Calculated properties

With r2SCAN, we obtain for Sc₂MgAl (P4/mmm, tetragonal) a formation enthalpy of -0.27 eV atom⁻¹. With r²SCAN+rVV10, we obtain for C11H17F3N2O2 (P-1) a formation enthalpy of -0.42 eV atom⁻¹. Calculations on MgNi12Ga3 (P4/mmm) with r2SCAN yield a formation enthalpy of -0.22 eV atom⁻¹. With r2SCAN, we obtain for Lu3Os4Si13 (Pm-3n) a formation enthalpy of -0.43 eV atom⁻¹. With r2SCAN, we obtain for Hf₅TaFe₄ (P4/mmm, tetragonal) a formation enthalpy of -0.07 eV atom⁻¹. Calculations on DyCu₆O₈Cl (Fm3̄m, cubic) with r2SCAN yield a formation enthalpy of -1.29 eV atom⁻¹. Calculations on RuPd₂Pt₉ (P4/mmm, tetragonal) with r2SCAN yield a formation enthalpy of -0.02 eV atom⁻¹. Calculations on Y₄AlSe₂ (Cmcm, orthorhombic) with r²SCAN+rVV10 yield a formation enthalpy of -1.30 eV atom⁻¹. With r2SCAN, we obtain for MoFe₂Ge₃ (Pmc2₁, orthorhombic) a formation enthalpy of 0.01 eV atom⁻¹. With r2SCAN, we obtain for Pd₄Au₃Bi₂ (C2/m, monoclinic) a formation enthalpy of -0.14 eV atom⁻¹. With r2SCAN, we obtain for Fr₂NaGa₃F₁₂ (R3̄m, rhombohedral) a formation enthalpy of -3.02 eV atom⁻¹. With r2SCAN, we obtain for HfNbCu₂Si₄ (P4mm, tetragonal) a formation enthalpy of -0.47 eV atom⁻¹. With r²SCAN+rVV10, we obtain for C₆H₁₆I₄N₂Pb (P2₁/c, monoclinic) a formation enthalpy of -0.24 eV atom⁻¹. Calculations on SrPoO₃·H₂O (P2₁/c, monoclinic) with r²SCAN+rVV10 yield a formation enthalpy of -1.69 eV atom⁻¹. With r2SCAN, we obtain for Cs₄BaF₆ (R3̄c, rhombohedral) a formation enthalpy of -3.16 eV atom⁻¹. With r2SCAN, we obtain for PdCu3Ga8 (Pm-3m) a formation enthalpy of -0.19 eV atom⁻¹.